* MgZn4O5 in Immm, +2% biaxial strain in the (001) plane: rigid-ion Morse (force field) volume 9.4 Å³ per atom